Within HSE06+D3(BJ), Sn4TiSe10 (P-3m1) is found to have a formation energy of -0.6 eV atom⁻¹. TlK2Br3 (Immm) was studied in LDA (remark: doubtful: it includes the strain energy of another functional's geometry), where its formation energy equals -1.6 eV atom⁻¹. Co3GaZr8 (P422) was studied in TM, where its formation energy equals -0.3 eV atom⁻¹. Mo2LaSi2C (P4/mmm) was studied in r2SCAN+SOC, where its formation energy equals -0.5 eV atom⁻¹. PtFe5 (R-3m) was studied in HSE (remark: not the ground state; doubtful: it includes the strain energy of another functional's geometry), where its formation energy equals 0.4 eV atom⁻¹. TiCaN2 (Pmmn) was studied in LDA (remark: doubtful: it includes the strain energy of another functional's geometry), where its formation energy equals -1.8 eV atom⁻¹. Pt2Rh3Ru5 (P3m1) was studied in HSE, where its formation energy equals 0.0 eV atom⁻¹. HgSnBi2 (Fm-3m) was studied in LDA (remark: doubtful: it includes the strain energy of another functional's geometry), where its formation energy equals 0.1 eV atom⁻¹. Within rVV10, a two-dimensional crystal of Ta2MnF12 (P-1) (1-layer) is found to have a formation energy of -3.2 eV atom⁻¹. Within GGA-PBEsol, Lu2MoO6 (I-42m) is found to have a formation energy of -2.9 eV atom⁻¹. CrVCl4I2 (C2/m) was studied in r2SCAN+rVV10 (remark: not the ground state), where its formation energy equals -1.4 eV atom⁻¹. CdAt2 (R-3m) was studied in PET-MAD-S 1.6+D3(BJ) (machine-learned potential), where its formation energy equals -0.7 eV atom⁻¹. Mg2SiGeO6 (C2/m) was studied in r²SCAN, where its formation energy equals -2.6 eV atom⁻¹. Within r2SCAN+SOC, Nb2TiSi6 (C222) is found to have a formation energy of -0.5 eV atom⁻¹. Within PET-OMat-S (machine-learned potential), Sn6Cu5Au (P-31m) is found to have a formation energy of -0.1 eV atom⁻¹. Within GGA-PBEsol, Cr2SbTe6 (P-31m) (remark: not the ground state) is found to have a formation energy of -0.1 eV atom⁻¹. Within r2SCAN-L, InTi6Sb2 (P-62m) (remark: doubtful: it includes the strain energy of another functional's geometry) is found to have a formation energy of -0.3 eV atom⁻¹. Sn3InLa3 (C2/m) was studied in r²SCAN, where its formation energy equals -0.8 eV atom⁻¹. A two-dimensional crystal of OsKOBr4 (C2/m) (1-layer) was studied in LDA (remark: doubtful: it includes the strain energy of another functional's geometry), where its formation energy equals -1.1 eV atom⁻¹. Within GGA-PBEsol, ZnBa2Si2O7 (C2/c) (remark: doubtful: it includes the strain energy of another functional's geometry) is found to have a formation energy of -2.8 eV atom⁻¹. CaLi2Br4 (C2/m) was studied in HSE, where its formation energy equals -2.0 eV atom⁻¹. Within HSE, a two-dimensional crystal of GeO (Imm2) (1-layer) (remark: doubtful: it includes the strain energy of another functional's geometry) is found to have a formation energy of -1.1 eV atom⁻¹. ZnRh2Mg2 (P4/mbm) was studied in r²SCAN, where its formation energy equals -0.4 eV atom⁻¹. Co6Mn2TiAs6 (R-3) was studied in GGA-PBEsol, where its formation energy equals -0.2 eV atom⁻¹.